Computed values

When a vanadium atom occupying a Si lattice site in 3C-silicon carbide (3C polytype, charge -1, spin 1, about Td symmetry, nucleus: Si with 4 C at 1.88 to 1.89 Å, 4.35 Å from the atom with the most spin, mean of 6 alike) is calculated with PBEsol on HSE06 geometries (remark: not a gapped ground state in this method; the isotropic part lacks core polarization), the isotropic ²⁹Si hyperfine coupling a is -0.39 MHz and the axial ²⁹Si hyperfine coupling b (A∥ = a + 2b) is -0.12 MHz.